Calculated properties

LaPd3S4 [Pm-3n, No. 223], spin-orbit: if heavy / r²SCAN / resistivity at 300 K of a square wire 8 nm wide in r2SCAN, with any correction for spin-orbit coupling: 103.1 μΩ cm
Sr4Zn3Si5 [P-6m2, No. 187] / r²SCAN / resistivity at 300 K of a square wire 8 nm wide in r2SCAN, with any correction for spin-orbit coupling: 64.9 μΩ cm / Drude lifetime of the electrons at 300 K in r2SCAN, with any correction for spin-orbit coupling: 5.9 fs / phonon-limited resistivity at 77 K by Ziman's formula in r2SCAN, with any correction for spin-orbit coupling: 11.63 μΩ cm / plasma energy in r2SCAN, with any correction for spin-orbit coupling: 3.55 eV / rise of the phonon-limited resistivity with temperature at 300 K: 0.361 % per K / ratio of the highest to the lowest resistivity by direction in r2SCAN, with any correction for spin-orbit coupling: 44.27
Li3Mg4Ni [P4/mmm, No. 123], spin-orbit: if heavy / r²SCAN / resistivity at 300 K of a square wire 8 nm wide in r2SCAN, with any correction for spin-orbit coupling: 20.5 μΩ cm
InTi3N2 [P63/mmc, No. 194], spin-orbit: if heavy / r²SCAN / resistivity at 300 K of a square wire 8 nm wide in r2SCAN, with any correction for spin-orbit coupling: 95.9 μΩ cm
Y3C [C2/m, No. 12], spin-orbit: if heavy / r²SCAN / resistivity at 300 K of a square wire 8 nm wide in r2SCAN, with any correction for spin-orbit coupling: 140.7 μΩ cm
molybdenum triboride [R-3m, No. 166] / r²SCAN / resistivity at 300 K of a square wire 8 nm wide in r2SCAN, with any correction for spin-orbit coupling: 54.5 μΩ cm / Drude lifetime of the electrons at 300 K in r2SCAN, with any correction for spin-orbit coupling: 27.4 fs / phonon-limited resistivity at 77 K by Ziman's formula in r2SCAN, with any correction for spin-orbit coupling: 0.97 μΩ cm / plasma energy in r2SCAN, with any correction for spin-orbit coupling: 3.00 eV / rise of the phonon-limited resistivity with temperature at 300 K in r2SCAN, with any correction for spin-orbit coupling: 0.539 % per K / ratio of the highest to the lowest resistivity by direction in r2SCAN, with any correction for spin-orbit coupling: 1.04
Nb3Al2C [P4132, No. 213] / r²SCAN / resistivity at 300 K of a square wire 8 nm wide in r2SCAN, with any correction for spin-orbit coupling: 121.9 μΩ cm / Drude lifetime of the electrons at 300 K: 15.6 fs / phonon-limited resistivity at 77 K by Ziman's formula in r2SCAN, with any correction for spin-orbit coupling: 7.54 μΩ cm / plasma energy in r2SCAN: 2.09 eV / rise of the phonon-limited resistivity with temperature at 300 K in r2SCAN, with any correction for spin-orbit coupling: 0.399 % per K / ratio of the highest to the lowest resistivity by direction in r2SCAN, with any correction for spin-orbit coupling: 1.00
rock-salt ScS [Fm-3m] / r²SCAN / resistivity at 300 K of a square wire 8 nm wide in r2SCAN, with any correction for spin-orbit coupling: 38.2 μΩ cm / Drude lifetime of the electrons at 300 K in r2SCAN, with any correction for spin-orbit coupling: 3.4 fs / phonon-limited resistivity at 77 K by Ziman's formula in r2SCAN, with any correction for spin-orbit coupling: 5.37 μΩ cm / plasma energy in r2SCAN, with any correction for spin-orbit coupling: 6.70 eV / rise of the phonon-limited resistivity with temperature at 300 K: 0.358 % per K / ratio of the highest to the lowest resistivity by direction in r2SCAN, with any correction for spin-orbit coupling: 1.00
YCu4P2 [P42/mnm, No. 136] / r²SCAN / resistivity at 300 K of a square wire 8 nm wide in r2SCAN, with any correction for spin-orbit coupling: 32.3 μΩ cm / Drude lifetime of the electrons at 300 K in r2SCAN, with any correction for spin-orbit coupling: 15.8 fs / phonon-limited resistivity at 77 K by Ziman's formula in r2SCAN, with any correction for spin-orbit coupling: 2.23 μΩ cm / plasma energy in r2SCAN, with any correction for spin-orbit coupling: 4.25 eV / rise of the phonon-limited resistivity with temperature at 300 K in r2SCAN, with any correction for spin-orbit coupling: 0.381 % per K / ratio of the highest to the lowest resistivity by direction in r2SCAN, with any correction for spin-orbit coupling: 1.21
Sr5YO6 [C2/m, No. 12] / r²SCAN / resistivity at 300 K of a square wire 8 nm wide in r2SCAN, with any correction for spin-orbit coupling: 66.6 μΩ cm / Drude lifetime of the electrons at 300 K: 16.6 fs / phonon-limited resistivity at 77 K by Ziman's formula in r2SCAN, with any correction for spin-orbit coupling: 2.49 μΩ cm / plasma energy in r2SCAN: 3.02 eV / rise of the phonon-limited resistivity with temperature at 300 K in r2SCAN, with any correction for spin-orbit coupling: 0.420 % per K / ratio of the highest to the lowest resistivity by direction in r2SCAN, with any correction for spin-orbit coupling: 1.41
Mg2Ag5 [C2/c, No. 15] / r²SCAN / resistivity at 300 K of a square wire 8 nm wide in r2SCAN, with any correction for spin-orbit coupling: 16.2 μΩ cm / Drude lifetime of the electrons at 300 K in r2SCAN, with any correction for spin-orbit coupling: 20.0 fs / phonon-limited resistivity at 77 K by Ziman's formula in r2SCAN, with any correction for spin-orbit coupling: 0.88 μΩ cm / plasma energy in r2SCAN, with any correction for spin-orbit coupling: 7.25 eV / rise of the phonon-limited resistivity with temperature at 300 K in r2SCAN, with any correction for spin-orbit coupling: 0.352 % per K / ratio of the highest to the lowest resistivity by direction: 1.64
Sc5Si3 [P63/mcm, No. 193] / r²SCAN / resistivity at 300 K of a square wire 8 nm wide in r2SCAN, with any correction for spin-orbit coupling: 122.7 μΩ cm / Drude lifetime of the electrons at 300 K: 15.2 fs / phonon-limited resistivity at 77 K by Ziman's formula in r2SCAN, with any correction for spin-orbit coupling: 12.67 μΩ cm / plasma energy in r2SCAN: 1.84 eV / rise of the phonon-limited resistivity with temperature at 300 K in r2SCAN, with any correction for spin-orbit coupling: 0.380 % per K / ratio of the highest to the lowest resistivity by direction in r2SCAN, with any correction for spin-orbit coupling: 1.24
Ti3GaO [Cmcm] / r²SCAN / resistivity at 300 K of a square wire 8 nm wide in r2SCAN, with any correction for spin-orbit coupling: 31.9 μΩ cm / Drude lifetime of the electrons at 300 K: 8.4 fs / phonon-limited resistivity at 77 K by Ziman's formula in r2SCAN, with any correction for spin-orbit coupling: 5.90 μΩ cm / plasma energy in r2SCAN: 3.26 eV / rise of the phonon-limited resistivity with temperature at 300 K in r2SCAN, with any correction for spin-orbit coupling: 0.396 % per K / ratio of the highest to the lowest resistivity by direction in r2SCAN, with any correction for spin-orbit coupling: 5.35
Ti5Ge3 [P63/mcm, No. 193] / r²SCAN / resistivity at 300 K of a square wire 8 nm wide in r2SCAN, with any correction for spin-orbit coupling: 45.0 μΩ cm / Drude lifetime of the electrons at 300 K in r2SCAN, with any correction for spin-orbit coupling: 15.4 fs / phonon-limited resistivity at 77 K by Ziman's formula in r2SCAN, with any correction for spin-orbit coupling: 6.81 μΩ cm / plasma energy in r2SCAN, with any correction for spin-orbit coupling: 2.38 eV / rise of the phonon-limited resistivity with temperature at 300 K in r2SCAN, with any correction for spin-orbit coupling: 0.381 % per K / ratio of the highest to the lowest resistivity by direction in r2SCAN, with any correction for spin-orbit coupling: 2.09
Rh6Zn5Ga [C2/m, No. 12], spin-orbit: if heavy / r²SCAN / resistivity at 300 K of a square wire 8 nm wide in r2SCAN, with any correction for spin-orbit coupling: 15.4 μΩ cm
Y4InSe3 [I4/mmm, No. 139] / r²SCAN / resistivity at 300 K of a square wire 8 nm wide in r2SCAN, with any correction for spin-orbit coupling: 63.0 μΩ cm / Drude lifetime of the electrons at 300 K in r2SCAN, with any correction for spin-orbit coupling: 16.3 fs / phonon-limited resistivity at 77 K by Ziman's formula in r2SCAN, with any correction for spin-orbit coupling: 5.05 μΩ cm / plasma energy in r2SCAN, with any correction for spin-orbit coupling: 3.14 eV / rise of the phonon-limited resistivity with temperature at 300 K in r2SCAN, with any correction for spin-orbit coupling: 0.356 % per K / ratio of the highest to the lowest resistivity by direction: 1.07
Zr4SiC3 [P63/mmc] / r²SCAN / resistivity at 300 K of a square wire 8 nm wide in r2SCAN, with any correction for spin-orbit coupling: 46.5 μΩ cm / Drude lifetime of the electrons at 300 K in r2SCAN, with any correction for spin-orbit coupling: 9.3 fs / phonon-limited resistivity at 77 K by Ziman's formula in r2SCAN, with any correction for spin-orbit coupling: 4.13 μΩ cm / plasma energy in r2SCAN, with any correction for spin-orbit coupling: 4.23 eV / rise of the phonon-limited resistivity with temperature at 300 K in r2SCAN, with any correction for spin-orbit coupling: 0.402 % per K / ratio of the highest to the lowest resistivity by direction in r2SCAN, with any correction for spin-orbit coupling: 1.16
La2InSi2 [Pbam, No. 55] / r²SCAN / resistivity at 300 K of a square wire 8 nm wide in r2SCAN, with any correction for spin-orbit coupling: 50.3 μΩ cm / Drude lifetime of the electrons at 300 K in r2SCAN, with any correction for spin-orbit coupling: 12.3 fs / phonon-limited resistivity at 77 K by Ziman's formula in r2SCAN, with any correction for spin-orbit coupling: 10.01 μΩ cm / plasma energy in r2SCAN, with any correction for spin-orbit coupling: 2.60 eV / rise of the phonon-limited resistivity with temperature at 300 K: 0.361 % per K / ratio of the highest to the lowest resistivity by direction in r2SCAN, with any correction for spin-orbit coupling: 3.65
La4ON2 [I4/mmm, No. 139], spin-orbit: if heavy / r²SCAN / resistivity at 300 K of a square wire 8 nm wide in r2SCAN, with any correction for spin-orbit coupling: 52.9 μΩ cm
Sc3As2S [Immm, No. 71] / r²SCAN / resistivity at 300 K of a square wire 8 nm wide in r2SCAN, with any correction for spin-orbit coupling: 30.1 μΩ cm / Drude lifetime of the electrons at 300 K in r2SCAN, with any correction for spin-orbit coupling: 16.2 fs / phonon-limited resistivity at 77 K by Ziman's formula in r2SCAN, with any correction for spin-orbit coupling: 1.63 μΩ cm / plasma energy in r2SCAN, with any correction for spin-orbit coupling: 4.25 eV / rise of the phonon-limited resistivity with temperature at 300 K in r2SCAN, with any correction for spin-orbit coupling: 0.389 % per K / ratio of the highest to the lowest resistivity by direction in r2SCAN, with any correction for spin-orbit coupling: 1.05
Zr8C4N [R-3m], spin-orbit: if heavy / r²SCAN / resistivity at 300 K of a square wire 8 nm wide in r2SCAN, with any correction for spin-orbit coupling: 61.2 μΩ cm
Ag6Zn7 [R-3m] / r²SCAN / resistivity at 300 K of a square wire 8 nm wide in r2SCAN, with any correction for spin-orbit coupling: 25.8 μΩ cm / Drude lifetime of the electrons at 300 K in r2SCAN, with any correction for spin-orbit coupling: 12.7 fs / phonon-limited resistivity at 77 K by Ziman's formula: 2.77 μΩ cm / plasma energy in r2SCAN, with any correction for spin-orbit coupling: 5.27 eV / rise of the phonon-limited resistivity with temperature at 300 K in r2SCAN, with any correction for spin-orbit coupling: 0.348 % per K / ratio of the highest to the lowest resistivity by direction in r2SCAN, with any correction for spin-orbit coupling: 1.54
Cs2AgCd [R3m, No. 160] / r²SCAN / resistivity at 300 K of a square wire 8 nm wide in r2SCAN, with any correction for spin-orbit coupling: 48.1 μΩ cm / Drude lifetime of the electrons at 300 K: 15.7 fs / phonon-limited resistivity at 77 K by Ziman's formula in r2SCAN, with any correction for spin-orbit coupling: 7.29 μΩ cm / plasma energy in r2SCAN: 3.20 eV / rise of the phonon-limited resistivity with temperature at 300 K in r2SCAN, with any correction for spin-orbit coupling: 0.337 % per K / ratio of the highest to the lowest resistivity by direction in r2SCAN, with any correction for spin-orbit coupling: 1.87
ScZr4N5 [I4/m] / r²SCAN / resistivity at 300 K of a square wire 8 nm wide in r2SCAN, with any correction for spin-orbit coupling: 19.4 μΩ cm / Drude lifetime of the electrons at 300 K: 6.16 fs / phonon-limited resistivity at 77 K by Ziman's formula in r2SCAN, with any correction for spin-orbit coupling: 1.17 μΩ cm / plasma energy in r2SCAN: 7.23 eV / rise of the phonon-limited resistivity with temperature at 300 K in r2SCAN, with any correction for spin-orbit coupling: 0.444 % per K / ratio of the highest to the lowest resistivity by direction in r2SCAN, with any correction for spin-orbit coupling: 1.27
Nb2Co3Si [P63/mmc] / r²SCAN / resistivity at 300 K of a square wire 8 nm wide in r2SCAN, with any correction for spin-orbit coupling: 120.2 μΩ cm / Drude lifetime of the electrons at 300 K in r2SCAN, with any correction for spin-orbit coupling: 4.3 fs / phonon-limited resistivity at 77 K by Ziman's formula: 21.03 μΩ cm / plasma energy in r2SCAN, with any correction for spin-orbit coupling: 3.05 eV / rise of the phonon-limited resistivity with temperature at 300 K in r2SCAN, with any correction for spin-orbit coupling: 0.358 % per K / ratio of the highest to the lowest resistivity by direction in r2SCAN, with any correction for spin-orbit coupling: 1.19
rock-salt scandium arsenide / r²SCAN / resistivity at 300 K of a square wire 8 nm wide in r2SCAN, with any correction for spin-orbit coupling: 68.4 μΩ cm / Drude lifetime of the electrons at 300 K: 40.3 fs / phonon-limited resistivity at 77 K by Ziman's formula in r2SCAN, with any correction for spin-orbit coupling: 1.77 μΩ cm / plasma energy in r2SCAN: 2.60 eV / rise of the phonon-limited resistivity with temperature at 300 K in r2SCAN, with any correction for spin-orbit coupling: 0.391 % per K / ratio of the highest to the lowest resistivity by direction in r2SCAN, with any correction for spin-orbit coupling: 1.00
Pd8CuGe2 [Immm] / r²SCAN / resistivity at 300 K of a square wire 8 nm wide in r2SCAN, with any correction for spin-orbit coupling: 26.0 μΩ cm / Drude lifetime of the electrons at 300 K in r2SCAN, with any correction for spin-orbit coupling: 19.9 fs / phonon-limited resistivity at 77 K by Ziman's formula in r2SCAN, with any correction for spin-orbit coupling: 2.45 μΩ cm / plasma energy in r2SCAN, with any correction for spin-orbit coupling: 4.33 eV / rise of the phonon-limited resistivity with temperature at 300 K in r2SCAN, with any correction for spin-orbit coupling: 0.351 % per K / ratio of the highest to the lowest resistivity by direction in r2SCAN, with any correction for spin-orbit coupling: 1.39
CaNi2Si [P63/mmc, No. 194] / r²SCAN / resistivity at 300 K of a square wire 8 nm wide in r2SCAN, with any correction for spin-orbit coupling: 14.9 μΩ cm / Drude lifetime of the electrons at 300 K in r2SCAN, with any correction for spin-orbit coupling: 13.4 fs / phonon-limited resistivity at 77 K by Ziman's formula in r2SCAN, with any correction for spin-orbit coupling: 1.55 μΩ cm / plasma energy in r2SCAN, with any correction for spin-orbit coupling: 5.60 eV / rise of the phonon-limited resistivity with temperature at 300 K in r2SCAN, with any correction for spin-orbit coupling: 0.374 % per K / ratio of the highest to the lowest resistivity by direction in r2SCAN, with any correction for spin-orbit coupling: 5.93
Ti6Ge5 [Ibam, No. 72] / r²SCAN / resistivity at 300 K of a square wire 8 nm wide in r2SCAN, with any correction for spin-orbit coupling: 97.6 μΩ cm / Drude lifetime of the electrons at 300 K in r2SCAN, with any correction for spin-orbit coupling: 6.7 fs / phonon-limited resistivity at 77 K by Ziman's formula in r2SCAN, with any correction for spin-orbit coupling: 23.20 μΩ cm / plasma energy in r2SCAN, with any correction for spin-orbit coupling: 2.05 eV / rise of the phonon-limited resistivity with temperature at 300 K in r2SCAN, with any correction for spin-orbit coupling: 0.373 % per K / ratio of the highest to the lowest resistivity by direction in r2SCAN, with any correction for spin-orbit coupling: 5.71
GaAl2C [P63/mmc, No. 194] / r²SCAN / resistivity at 300 K of a square wire 8 nm wide in r2SCAN, with any correction for spin-orbit coupling: 25.2 μΩ cm / Drude lifetime of the electrons at 300 K in r2SCAN, with any correction for spin-orbit coupling: 8.2 fs / phonon-limited resistivity at 77 K by Ziman's formula in r2SCAN, with any correction for spin-orbit coupling: 3.59 μΩ cm / plasma energy in r2SCAN, with any correction for spin-orbit coupling: 5.64 eV / rise of the phonon-limited resistivity with temperature at 300 K in r2SCAN, with any correction for spin-orbit coupling: 0.357 % per K / ratio of the highest to the lowest resistivity by direction in r2SCAN, with any correction for spin-orbit coupling: 4.38
Ni2ZrGe [Pnma, No. 62], spin-orbit: if heavy / r²SCAN / resistivity at 300 K of a square wire 8 nm wide in r2SCAN, with any correction for spin-orbit coupling: 56.9 μΩ cm
Zn3GaO4 [I-42m, No. 121] / r²SCAN / resistivity at 300 K of a square wire 8 nm wide in r2SCAN, with any correction for spin-orbit coupling: 52.1 μΩ cm / Drude lifetime of the electrons at 300 K in r2SCAN, with any correction for spin-orbit coupling: 16.9 fs / phonon-limited resistivity at 77 K by Ziman's formula in r2SCAN, with any correction for spin-orbit coupling: 1.64 μΩ cm / plasma energy in r2SCAN, with any correction for spin-orbit coupling: 3.95 eV / rise of the phonon-limited resistivity with temperature at 300 K in r2SCAN, with any correction for spin-orbit coupling: 0.449 % per K / ratio of the highest to the lowest resistivity by direction in r2SCAN, with any correction for spin-orbit coupling: 1.05